Simulation summary

## MnFe8 in R-3, (11-26) surface
r2SCAN results
work function: 4.07 eV

## Sc5S7 in C2/m, #12, (101) slab
r2SCAN results
work function: 4.39 eV

## MgTa2N3 in P6_3/mcm, #193, (11-20) slab
r2SCAN results
work function: 3.46 eV

## SrPtIn4 in Cmcm, #63, (010) slab
r2SCAN+rVV10 results
work function: 4.11 eV

## TaMo4 in I4/mmm, (110) surface
r2SCAN results
work function: 4.54 eV

## NiIr3 in I4/mmm, #139, (213) slab
r2SCAN+rVV10 results
work function: 5.18 eV

## LiY3Te4 in I4/mmm, #139, (100) slab
PBEsol results
work function: 3.12 eV

## KHf3Te6 in C2/m, #12, (001) slab
r2SCAN results
work function: 2.18 eV

## tetragonal MoB, (114) slab
r2SCAN results
work function: 4.47 eV

## Ti4CN in Imma, #74, (103) slab
r2SCAN results
work function: 3.48 eV

## Ti3Pt2Zn in P-3m1, #164, (0001) slab
r2SCAN results
work function: 4.41 eV

## HfIn in P4/mmm, (201) surface
r2SCAN results
work function: 3.97 eV